YAlO₃ (yttrium orthoaluminate) (R3̄c, no. 167)
functional: LAK
remark: doubtful: it includes the strain energy of another functional's geometry
energy of formation: -3.64 eV/atom
observed: YAlO3 (perovskite, Pnma): formation enthalpy -1813.4 kJ/mol (298 K)

VTaO4 (I41md), +2% biaxial strain in the (001) plane
functional: LDA
density of states within about 0.4 eV of the Fermi level: 0.382 states/eV per atom
spin polarisation near the Fermi level: 81.82 %
largest spin moment on one atom: 1.693 μB